Calculated properties

When Cu₃V₂O₈ (copper(II) orthovanadate) (R-3m, No. 166) is calculated with r²SCAN+U, the formation energy is -1.57 eV per atom.
When CdGaAsO (P21/c) is calculated with r²SCAN+rVV10, the formation energy is -0.92 eV per atom.
When NiHfO3 (R-3) is calculated with r²SCAN+U, the formation energy is -2.72 eV per atom.
When Ru₃Ga₄O₁₂ (P2₁/c, No. 14) is calculated with r2SCAN meta-GGA, the formation energy is -1.63 eV per atom.
When BiNi₂Mg (P3, No. 143) is calculated with r²SCAN+rVV10, the formation energy is -0.10 eV per atom.
When VHfO₃ (Pnma, No. 62) is calculated with r²SCAN+U, the formation energy is -2.99 eV per atom.
We ran r2SCAN meta-GGA on Mn6SiB (Pmc21) and found that its formation energy is -0.16 eV per atom.
When Ni₄Sr₈O₁₅ (Pmmm, No. 47) is calculated with r2SCAN meta-GGA, the formation energy is -2.26 eV per atom.
When TiAlLiSe₄ (I-4, No. 82) is calculated with HSEsol, the formation energy is -1.10 eV per atom.
When SnNi₉Hf₂ (P-3m1, No. 164) is calculated with DFT (PBEsol), the formation energy is -0.42 eV per atom.
When CuNdO₃ (Pnma, No. 62) is calculated with r²SCAN+U, the formation energy is -2.21 eV per atom.
When Al₄Pt₇Y (Immm, No. 71) (no spin) is calculated with r2SCAN meta-GGA, the formation energy is -1.08 eV per atom.
When PdAgRbSe₂ (P2₁/m, No. 11) is calculated with r²SCAN+rVV10, the formation energy is -0.61 eV per atom.
When LaGa2P3 (P3m1) (no spin) is calculated with r²SCAN+rVV10, the formation energy is -0.84 eV per atom.
We ran r²SCAN+rVV10 on MoCrGaTe₄ (P4/nmm, No. 129) and found that its formation energy is -0.06 eV per atom.
We ran HSE06 hybrid DFT on WRu₂O₆ (P4₂/mnm, No. 136) and found that its formation energy is -1.46 eV per atom.